Simulation summary

At the HSE06 level, vacancy-mediated Al diffusion on the Si sublattice in 4H-SiC (space group P6_3mc) (q = -2, unpaired electrons: 3) (remark: The lowest form has the vacancy as far from the guest as the definition allows, so they may repel, and be kept together only by the definition; If the spin changes on the way, to 1 unpaired electrons, the barrier in r2SCAN could be as low as 3.64 eV; If the spin changes on the way, to 1 unpaired electrons, the barrier in HSE06 could be as low as 3.69 eV) shows an energy barrier for migration within the (0 0 1) plane of 3.80 eV and a highest transition-state energy among solute hops of 2.77 eV. At the r2SCAN level, F migration by the vacancy mechanism in LaAlO3 (space group R-3c) (rhombohedral, on O's site, paired with a vacancy of O, charge +1) (remark: only the highest hops were relaxed with spin polarisation) shows a barrier to migration along, but not necessarily only along, [0 1 0] of 2.92 eV. According to HSE06, Na(i) migration in tetragonal ZrO2 (space group P4_2/nmc) (q = +1) (remark: With this defect the whole of the smaller supercell can distort from the tetragonal structure, and fall in r2SCAN by 0.2 eV) has a 3D migration barrier of 2.54 eV. According to r²SCAN+U on a learned potential's paths, O migration by the vacancy mechanism in 2H-BaNiO3 (space group P63/mmc) (charge: -2, path: the easiest) has a migration energy barrier of 1.41 eV. According to r2SCAN, La(i) migration in Ga1 P1 (q = +3) has a 3D migration barrier of 0.63 eV. At the r2SCAN level, F migration by the vacancy mechanism in MgO (space group Fm-3m) (rock-salt, on O's site, paired with a vacancy of O, charge +1) (remark: only the highest hops were relaxed with spin polarisation) shows a barrier to migration along, but not necessarily only along, [1 0 1] of 4.00 eV. According to r2SCAN, Cl(i) migration in diamond-cubic C (space group Fd-3m) (q = -1) (remark: only the highest hops were relaxed with spin polarisation) has a barrier to migration along, but not necessarily only along, [0 1 0] of 2.38 eV. At the r2SCAN level, Co(i) migration in orthorhombic YF3 (space group Pnma) (q = +3) (remark: only the highest hops were relaxed with spin polarisation; At the saddle of hop 3 the triplet is lower still, by 0.06 eV, so the defect may change its spin there; At the saddle of hop 2 the triplet is lower still, by 0.12 eV, so the defect may change its spin there; If the spin changes on the way, to 4 unpaired electrons, the barrier in r2SCAN could be as low as 2.11 eV) shows a barrier to migration along, but not necessarily only along, [0 1 0] of 2.52 eV.